DFT results

When Sc on Hf's site next to Ta on Hf's site in monoclinic HfO2 (space group P21/c) (charge -1, spin 1/2, about C1 symmetry, nucleus: Ta with 7 O at 2.01 to 2.24 Å, part of the defect and with the most spin) is calculated with DD-PBE0 on HSE06 geometries, the net spin on the atom (in its Voronoi cell) is 0.674 electrons. We ran PBEsol on HSE06 geometries on Al on Si's site next to B on Si's site in 3C-SiC (space group F-43m) (3C polytype, charge -1, spin 1/2, about Cs symmetry, nucleus: Si with 4 C at 1.88 to 1.90 Å, 1.89 Å from the atom with the most spin, mean of 2 alike) and found that its net spin on the atom (in its Voronoi cell) is 0.008 electrons.